We ran DFT-r2SCAN on Au2S (Cmcm, orthorhombic) and found that its nearest-neighbour bond length d(Au–S) is 2.32 Å.